Computed values

compound, symmetry, case, method, remark, work function [eV]
GaO3V(010), #63, thickness t = 12.1 Å, PBEsol, not the ground state, 3.4